According to r2SCAN+rVV10, a T-phase (P42/nmc) Hf0.5Zr0.5O2 (001) film with 2 layers of metal ions and vacuum on both sides (2 H2O adsorbed on each side of the slab per 26 Å² cell, Hf and Zr on alternating planes, indexed to a 3.6 × 3.6 × 5.2 Å bulk cell) (remark: not checked against measurements; it may have no barrier to the lower form; sensitive to the arrangement of H; only metastable) has a mean bond length of O bound to 4 cations (at the face with the higher vacuum level) of 2.21 Å, a mean Bader charge of O bound to 4 cations (at the face with the higher vacuum level) of -1.32 e, a mean bond length of OH bound to 2 cations (at the face with the higher vacuum level) of 2.21 Å and a mean Bader charge of OH bound to 2 cations (at the face with the higher vacuum level) of -0.68 e.

According to LAK on r2SCAN geometries, an O atom (bonded to 2 Ga and 1 Zn; 3.71 Å from the defect) at interstitial H (charge +1; as a hydroxyl; nearest metals Ga at 2.3 Å, Zn at 2.3 Å, Ga at 2.6 Å, Ga at 2.7 Å and Ga at 2.8 Å) in amorphous gallium-zinc oxide (5:1 Ga:Zn) (remark: such values missed their lab check; a learned potential made the glass; includes a lasting rearrangement of the glass) has a quadrupole coupling C_Q of ¹⁷O of 5.32 MHz.

At the r2SCAN+rVV10 level, polar orthorhombic (Pca21) Hf0.5Zr0.5O2 with Sr on 3.12% of the cation sites and compensating vacancies on 1.56% of the O sites (-2% biaxial strain relative to the polar phase's (001) plane, lowest-energy orientation for this phase, one Zr16Hf15SrO63 SQS cell) shows an effective coordination number of O of 3.3 and a mean bond length of O of 2.134 Å.

At the rev-vdW-DF2 level, the reaction Ti(CH3)2Cp2* → Ti(cyclo[CCHCHCHCH])(CH3)2(Cp)* + H* on Si-terminated C54-TiSi2(111) precovered with 8.8 Cl per nm² (lateral cell area: 1.82 nm²) (remark: the barrier may be far too high, as the path may not begin at the reactant's lowest pose; the surface itself rearranges; counts from the reactant's rearranged layer; the top may be too high, as its layer is in a higher form than the reactant's; may include a further rebuilding of the surface) shows a C-H distance in the transition state (breaking bond) of 1.59 Å, a magnitude of the transition state's imaginary frequency (rigid slab) of 1201 cm-1, a net Bader charge on the adsorbate in the transition state of -0.47 e and a zero-point correction to the forward barrier of -0.21 eV.

According to r²SCAN, the Se(Zn) defect in sphalerite zinc selenide (total spin moment of 0 μB in the +2 charge state and 1 μB in the +1 charge state) (remark: a lower electronic state was found; one charge would lose its carrier to a band; such values missed their lab check) has a relaxation energy (charge +2, from the geometry of charge +1) of 0.50 eV, a Huang Rhys factor (charge +2, from the geometry of charge +1) of 35, an effective phonon energy (charge +2, along the +2/+1 configuration coordinate) of 13 meV, a relaxation energy (charge +1, from the geometry of charge +2) of 0.86 eV, a Huang Rhys factor (charge +1, from the geometry of charge +2) of 58 and an effective phonon energy (charge +1, along the +2/+1 configuration coordinate) of 14 meV.

At the r2SCAN+rVV10 on rescaled PBEsol geometries level, a (331)-oriented surface of titanium nitride (TiN) in Fm-3m (bulk-terminated steps on Ti-terminated (111) terraces, second most stable edge termination in PBEsol at chemical potentials midway between the elemental limits, lowest-coordinated atom Ti (CN = 2), N deficit of 0.33 per step period versus bulk plus terraces) (remark: not checked against measurements; run without spin, though a magnetic state lies lower) shows a work function of 3.85 eV. In the lab, TiN (Fm-3m) shows a work function of 4.7 eV.

According to PBEsol on HSE06 geometries, In on Zr's site in monoclinic ZrO2 in P21/c (charge +1, spin 1, about C1 symmetry, nucleus: In with 6 O at 2.08 to 2.34 Å, part of the defect, 2.21 Å from the atom with the most spin) (remark: a lower, rearranged state exists; the isotropic part lacks core polarization) has an isotropic ¹¹⁵In hyperfine coupling a of -78.0 MHz and an axial ¹¹⁵In hyperfine coupling b (A∥ = a + 2b) of 1.42 MHz.

At the HSE06 on r2SCAN geometries level, an O atom (bonded to 1 In and 2 Ga; 2.82 Å from the defect) at an O vacancy (charge 0; the missing O was bonded to 1 In and 2 Ga; nearest metals Ga at 1.5 Å, In at 1.6 Å, Ga at 2.6 Å, Ga at 3.3 Å and In at 3.4 Å) in amorphous indium-gallium oxide (1:1 In:Ga) (remark: such values missed their lab check; a learned potential made the glass) shows a quadrupole coupling C_Q of ¹⁷O of 5.82 MHz.

At the r²SCAN level, In-doped 4H-SiC (P6₃mc, 0.781% of Si sites substituted, 3.8×10²⁰ cm⁻³) (neutral dopant in a periodic supercell, hexagonal site with 4 C neighbors, undoped r2SCAN lattice parameters, 3m site symmetry, without SOC) (remark: not checked against measurements; another form is close in energy, and other methods may prefer it; its carriers are neither clearly free nor bound; the valence band edge is ill-defined) shows a shift on doping of the lowest level into which the valence band edge splits (majority spin) of -0.096 eV, a spectral weight of the lowest level into which the valence band edge splits (majority spin) of 40 %, a shift on doping of the second-lowest level into which the valence band edge splits (majority spin) of 0.104 eV and a spectral weight of the second-lowest level into which the valence band edge splits (majority spin) of 55 %.

According to rev-vdW-DF2, solid Cr(C6H5Cl)(CO)3 (C6H5Cl has SMILES Clc1ccccc1) (molecular crystal, space group P212121, 4 formula units per primitive cell) has a density of 1.809 g/cm³, a shortest lattice constant of 7.109 Å, a middle lattice constant of 10.679 Å, a longest lattice constant of 12.023 Å and a lowest optical phonon wavenumber at Γ of 33 cm-1.

According to r2SCAN+rVV10, a surface Ta atom (bonded to 3 N, and to O of the adsorbate; level with the adsorbate-free surface's top heavy atom; one of 2 alike) beside reacted HCOOH (split into CH2O (on Ta) and O (on Ta)) on bare θ-TaN(0001), ending in Ta (coverage 1.12 × 10¹⁴ cm⁻²) (remark: the surface is metastable, as it has a lower form; other products may be lower) has a shortest bond length Ta-N of 2.24 Å, a longest bond length Ta-N of 2.25 Å and a bond length Ta-O (to the adsorbate) of 2.02 Å.

At the HSE06 level, an N dangling bond (backed by three Ga) with added F near the interface of Si3N4 on the polar faces of GaN (1.1 Å into the GaN from interface 2, the N face, (000-1), of GaN against Si3N4) (remark: one site in one model; the passivant doesn't stay bonded at the defect; the defect moves or rebonds away from this site) shows a net spin moment (charge state -1) of 1 μB, a length of the F atom's shortest bond, to Si (charge state -1) of 1.734 Å, an intrinsic atomic orbital (IAO) charge of the F atom (charge state -1) of -0.52 e and a largest Hirshfeld spin of one atom, on N (charge state -1) of 0.75 μB.

According to DD-PBE0 on HSE06 geometries, the Hf(Ga)–Mg(Ga) center in β-gallium oxide (charge +1, spin 1/2, on the Ga site with 6 O at a mean 2.00 Å and the Ga site with 6 O at a mean 2.00 Å, about C1 symmetry, nucleus: Ga with 6 O at 1.93 to 2.09 Å, 2.09 Å from the atom with the most spin) (remark: the isotropic part lacks core polarization) has an isotropic ⁶⁹Ga hyperfine coupling a of -40.7 MHz and an axial ⁶⁹Ga hyperfine coupling b (A∥ = a + 2b) of -0.34 MHz.

According to r2SCAN+rVV10, the etch step (*O)2SiF2 + ClF3(g) → (*O)SiF3 + *OClF2 (ClF3 breaking the Si-O back bond) on F-covered α-quartz SiO2(0001) at 9.7 F nm⁻² (A = 1.44 nm² per surface cell) has a length of the new Si-F bond in the product of 1.57 Å and a length of the new O-Cl bond in the product of 1.83 Å.

At the rev-vdW-DF2 level, a MgBr2-on-HfSe2 parallel bilayer in the intermediate stacking midway between AbC AbC and AbC BcA (site order bottom to top, uppercase = anion, coherently strained layers) (remark: not checked against measurements) shows an electrostatic potential step (vacuum above minus below) of 109.0 mV.

According to r2SCAN+rVV10 on r2SCAN geometries, one impact of a neutral 25 eV Xe atom on clean Cu(111) (normal incidence, aim line 0.71 Å off one topmost Cu and 1.90 Å off a second topmost Cu, 0 K, frame of greatest force on the projectile) (remark: not checked against measurements; one trajectory, not a mean) has a potential energy (relative to the slab at rest and the projectile far away) of 8.80 eV.

According to harmonic transition-state theory on RPBE//rev-vdW-DF2, the reaction Al(CH3)3* → Al(CH3)2* + CH3* on Al-terminated RuAl(100) precovered with 2.5 (EtCp) per nm² (lateral cell area: 1.61 nm²) (remark: the layer rearranges into a higher form than its reference, and a lower one may exist; an adsorbed state may be short-lived; the barrier may be far too high, as the path may not begin at the reactant's lowest pose; the saddle has no imaginary mode on a rigid slab; the search may have missed a lower arrangement of the layer) has a log10 of the backward rate constant in s⁻¹ (300 °C, per site at unit coverages) of 11.4.

At the PBEsol level, the band of the C-H stretch of CH bonded to two C and two Mo (mixed with the antisymmetric C-H stretch of CH3 bonded to C; one mode per cell) at the reacting site after the step Pt(MeCp)Me3 → Pt(MeCp)Me2* + Me* on clean Mo(110) (A_cell = 1.1 nm²) (remark: such values missed their lab check in r2SCAN+rVV10; other bonds also changed, which the equation doesn't show; the product may have lower forms) shows a harmonic wavenumber of 3010 cm-1.

At the r²SCAN level, the recoil ejection of F from the surface of F-modified H-Si(110) (originally one H on each top Si, 0.8 F/nm² in place of H) (1.25 nm² slab at 0 K, outermost F launched along the outward normal, 1 bond to substrate Si) (remark: this method missed its lab check on differences between elements' cohesive energies) shows a frozen-atom removal energy (to take neutral F far away with every atom frozen) of 5.80 eV.

According to r²SCAN, a Zn atom (bonded to 4 O; 3.64 Å from the defect) at an O vacancy with one H 2.5 Å away (charge -1; as H on metal; the missing O was bonded to 2 In and 2 Zn; the metals nearest to the vacant site are In at 1.6 Å, In at 1.9 Å, In at 2.5 Å, Zn at 2.5 Å and Zn at 2.8 Å) in amorphous indium gallium zinc oxide with an atomic ratio of In:Ga:Zn = 5:1:6 (remark: not checked against measurements; a learned potential made the glass; it may ionize in a larger cell; metals trap two of the electrons, and in HSE06 such forms are almost never as stable as charge +1; includes a lasting rearrangement of the glass; without the cell's charged background, about 0.2 eV higher per unit of positive charge; with the core hole its sign may differ) has an initial-state Zn 1s binding-energy shift (relative to its element's mean in the defect-free film) of 0.13 eV and an initial-state Zn 1s binding-energy shift (relative to the same atom without the defect) of 0.13 eV.

At the r²SCAN level, an O atom (bonded to 3 In and 1 Ga; 3.37 Å from the defect) at an O vacancy holding one H (charge +1; as H on metal; the missing O was bonded to 4 In; nearest metals In at 2.1 Å, In at 2.3 Å, In at 2.5 Å, In at 2.6 Å and Ga at 3.3 Å) in amorphous In-Ga-Zn oxide (In:Ga:Zn = 4:1:1) (remark: such values missed their lab check; a learned potential made the glass) shows a quadrupole coupling C_Q of ¹⁷O of -2.56 MHz and a field-gradient asymmetry η of 0.70.

At the LC-ωPBE level, near-interface C dangling bond (C_3 back-bonds) at SiO2/diamond(111) (0.7 Å into the diamond from interface 1, total charge 0, reaction: C• + HF → C-F + H) (remark: one path at one site in one model; not checked against measurements) shows a forward barrier of 3.44 eV, a reverse barrier of 1.36 eV and a reaction energy (final less initial state) of 2.08 eV.

According to PBEsol on r2SCAN geometries, K on W's site in amorphous W64B20N16 (mean over sites) (remark: not checked against measurements; a learned potential made the glass) has a substitution energy (against bulk K and bulk W) of 4.92 eV.

According to B2GP-PLYP-D3(BJ)//ωB97X-D3(BJ), the gas-phase dissociation SbCl3(NMe3) → SbCl3 + NMe3 (remark: not checked against measurements) has a bond dissociation energy at 0 K of 0.69 eV.